1. H2InFeO4 [Pm]: DFT (PBE) (remark: not the ground state; doubtful) calculated band gap 0.44 eV